When the band of the O-H stretch of hydrogen-bonded OH bonded to Si (one mode per cell) at the reacting site before the step O-HfCl3* + tBuOH → O-HfCl2(OtBu)* + HCl (earlier: HfCl4 binds at O-H and loses Cl as HCl) on α-cristobalite SiO2(101) surface with 4.9 single silanol groups per nm² (simulation cell of 1.6 nm²) is calculated with DFT-PBEsol (remark: not checked against measurements; rough, from few k-points), the IIR per cell (in-plane, x + y) is 770 km/mol.